löllingite-type As<sub>2</sub>Ru, +3% biaxial strain in the (001) plane by SevenNet-l3i5+D3(BJ) (machine-learned potential) -> lowest zone-center optical phonon frequency (negative if imaginary) 86.41 cm-1